crystal  space group  case  functional  remark  result
orthorhombic CaNi₂(O₂)(PO₄)₂  Fddd, No. 70  -  r2SCAN+U  -  3d-projected local density of states at the Fermi level per eV per calcium atom 0.014; 3d-projected local density of states at the Fermi level per eV per nickel atom 0.30; 3p-projected local density of states at the Fermi level per eV per phosphorus atom 0.004; 2p-projected local density of states at the Fermi level per eV per oxygen atom 0.30
hexagonal ZnO  P6₃mc, No. 186  Znᵢ, Δμ at the growth limit of lowest defect ΔH_f  r2SCAN with HSE06 band edges  further charges may be stable  energy of defect formation with the Fermi level at the gap centre 0.58 eV